Computed values

r2SCAN run on SmNi2P2 (I4/mmm, no. 139) finished: compression modulus = 149 GPa
r2SCAN run on LaHfAs2 (R-3m, no. 166) finished: compression modulus = 98 GPa
r2SCAN run on ScMoB4 (Immm, no. 71) finished: compression modulus = 256 GPa
r2SCAN run on LaNiCuZn (R3m) finished: compression modulus = 82 GPa